PET-OMat-S (machine-learned potential) run on Al₃Co₃Ta₂ (P4̄m2, no. 115), Ga incorporated on the Co sublattice (next to 4 Al, 4 Co and 4 Ta), 1 out of 12 finished: ΔE_sub = -0.29 eV
PET-OMat-S (machine-learned potential) run on Ge₉Si₇ (P3m1, no. 156), In incorporated on the Ge sublattice (site 6 of 9), 1 out of 27 finished: ΔE_sub = 0.97 eV
mBEEF run on gamma-GaSe (R3m), Mg substituting for Ga (site 1 of 2), 1 in 14 (remark: doubtful: it includes the strain energy of another functional's geometry) finished: ΔE_sub = 0.10 eV
DFT-HSE06 run on Sn₇Ir₅ (I4mm, no. 107), Pt incorporated on the Ir sublattice (9-fold site), 1 out of 15 finished: ΔE_sub = -0.34 eV
OFR2 run on IrZrHf₂N (Cmcm, no. 63), Pb incorporated on the Ir sublattice, 1 out of 6 (remark: doubtful: it includes the strain energy of another functional's geometry) finished: ΔE_sub = 2.58 eV
DFT-HSE06 run on CuLaO₃ (R3̄c, no. 167), Na incorporated on the La sublattice, 1 out of 8 finished: ΔE_sub = 7.81 eV
DFT-r2SCAN run on Ga₄AuPt₃Ba₂ (P4̄m2, no. 115), Ir incorporated on the Pt sublattice (4-fold site), 1 out of 12 finished: ΔE_sub = 1.00 eV
DFT (LDA) run on GeSi7 (R3m), In substituting for Si (site 12 of 14), 1 in 42 (remark: doubtful: it includes the strain energy of another functional's geometry) finished: ΔE_sub = 1.22 eV
r2SCAN+SOC run on PtRh₂ (P3̄m1, no. 164), Ir incorporated on the Pt sublattice, 1 out of 9 (remark: doubtful: it includes the strain energy of another functional's geometry) finished: ΔE_sub = 0.08 eV
DFT-PBEsol run on Ti₂MgC (R3̄m, no. 166), N incorporated on the C sublattice, 1 out of 7 finished: ΔE_sub = -2.03 eV
rVV10 run on Pt4S3Te5 (P3m1), I substituting for Te (site 2 of 5), 1 in 20 finished: ΔE_sub = 0.35 eV
DFT-r2SCAN run on LaCo4B (P6/mmm), Ca substituting for La (20-fold site), 1 in 6 finished: ΔE_sub = 0.17 eV
DFT-PBEsol run on Cu2ZnO4 (R3m), Ga substituting for Zn (6-fold site), 1 in 4 finished: ΔE_sub = -2.17 eV
DFT-r2SCAN run on NbMnPd2 (P4/mmm), Mo substituting for Nb, 1 in 8 (remark: doubtful) finished: ΔE_sub = 0.92 eV
DFT-HSE06 run on Ni₂Y₅Te (Fmmm, no. 69), I incorporated on the Te sublattice, 1 out of 4 finished: ΔE_sub = 1.44 eV
DFT-r2SCAN run on MoNb₂TaC₂ (P3m1, no. 156), Sn incorporated on the Ta sublattice, 1 out of 4 finished: ΔE_sub = 3.16 eV